1. Zr2GeSeS4 (space group P2_1/m, no. 11): the study of doping limits (r2SCAN+rVV10, against HSE06's band edges) p-type doping limit relative to the valence band maximum -0.37 eV, depth of the n-type pinning level below the bottom of the conduction band -0.13 eV
2. Cd2Al6Te11 (space group C2, no. 5): the study of doping limits (r2SCAN+rVV10, against HSE06's band edges) p-type doping limit relative to the valence band maximum 0.77 eV, depth of the n-type pinning level below the bottom of the conduction band 0.83 eV, min(n-type doping limit below CBM, p-type doping limit above VBM) 0.77 eV
3. DyIn3O6 (space group Ia-3, no. 206): the study of doping limits (r2SCAN, against HSE06's band edges) p-type doping limit relative to the valence band maximum 1.02 eV, depth of the n-type pinning level below the bottom of the conduction band -1.27 eV
4. Zn3Ga2Al4Se12 (space group C2, no. 5): the study of doping limits (r2SCAN+rVV10, against HSE06's band edges) p-type doping limit relative to the valence band maximum 0.95 eV, depth of the n-type pinning level below the bottom of the conduction band 1.23 eV, min(n-type doping limit below CBM, p-type doping limit above VBM) 0.95 eV
5. Ga2AsTe (space group P-3m1, no. 164): the study of doping limits (r2SCAN+rVV10, against HSE06's band edges) p-type doping limit relative to the valence band maximum 0.04 eV, depth of the n-type pinning level below the bottom of the conduction band 0.26 eV
6. ordered MgTe0.5Se0.5 (space group P-6m2, no. 187): the study of doping limits (r2SCAN+rVV10, against HSE06's band edges) p-type doping limit relative to the valence band maximum -0.40 eV, depth of the n-type pinning level below the bottom of the conduction band -0.04 eV
7. Nb2Se9 (space group P-1, no. 2): the study of doping limits (r2SCAN+rVV10, against HSE06's band edges) p-type doping limit relative to the valence band maximum -0.04 eV
8. Cu2SiTe3 (space group Cc): the study of doping limits (r2SCAN, against HSE06's band edges) p-type doping limit relative to the valence band maximum -0.70 eV, depth of the n-type pinning level below the bottom of the conduction band 0.52 eV
9. Cu2CdO4 (space group I4_1/a, no. 88): the study of doping limits (r2SCAN, against HSE06's band edges) p-type doping limit relative to the valence band maximum 0.20 eV, depth of the n-type pinning level below the bottom of the conduction band -1.56 eV
10. Zn31SnTe32 (space group P-43m, no. 215): the study of doping limits (r2SCAN+rVV10, against HSE06's band edges) p-type doping limit relative to the valence band maximum -0.65 eV, depth of the n-type pinning level below the bottom of the conduction band 1.40 eV
11. Sr7PbS8 (space group Fm-3m): the study of doping limits (r2SCAN+rVV10, against HSE06's band edges) p-type doping limit relative to the valence band maximum -0.39 eV, depth of the n-type pinning level below the bottom of the conduction band 0.81 eV
12. Nb2SiTe4 (space group P2_1/c, no. 14): the study of doping limits (r2SCAN+rVV10, against HSE06's band edges) p-type doping limit relative to the valence band maximum -1.13 eV, depth of the n-type pinning level below the bottom of the conduction band -0.60 eV